Computed values

- Ba₂AsVO₆ [Amm2]: DFT (PBEsol) volume 16 A^3/atom
- Pt₂GeSi [Pm]: DFT (PBE) volume 16 A^3/atom
- YHgCr₃O₈ [P6₃mc]: PBE+U volume 13 A^3/atom
- Mg₂SnGeO₆ [R3], (11-20)-plane biaxial strain: -2%: DFT (PBE) volume 10 A^3/atom
- GeSi5N8 [I-4], +4.5% biaxial strain in the (100) plane, other dimensions held: DFT (PBEsol) (remark: without LO-TO splitting) maximum zone-center phonon frequency (no LO-TO splitting) 838 1/cm
- MoAsI [R3m], -1% strain applied along the [1-100] axis: DFT (LDA) volume 21 A^3/atom
- InGa₃P₃Sb [Pmm2]: PET-OMat-S (machine-learned potential) volume 24 A^3/atom
- RbHgF₃ [Pm-3m], (001)-plane biaxial strain: +3%: DFT (PBE) (remark: doubtful) E_strained − E_unstrained 8.149 meV/atom